When gaseous BH3(SMe2) (name: (dimethyl sulfide)trihydridoboron) is calculated with G0W0@ωB97X-D3(BJ)//ωB97X-D3(BJ) (remark: not checked against measurements), the ionisation energy of occupied level 11, counted from the highest, degenerate levels grouped is 21.0 eV, the ionisation energy of occupied level 12, counted from the highest, degenerate levels grouped is 23.7 eV and the ionisation energy of occupied level 13, counted from the highest, degenerate levels grouped is 26.2 eV.

We ran G0W0@ωB97X-D3(BJ)//ωB97X-D3(BJ) on gaseous GeMe3(OMe) (name: methoxytrimethylgermane) (remark: not checked against measurements) and found that its ionisation energy of occupied level 11, counted from the highest, degenerate levels grouped is 21.7 eV, its ionisation energy of occupied level 12, counted from the highest, degenerate levels grouped is 22.2 eV, its ionisation energy of occupied level 13, counted from the highest, degenerate levels grouped is 23.1 eV and its ionisation energy of occupied level 14, counted from the highest, degenerate levels grouped is 30.1 eV.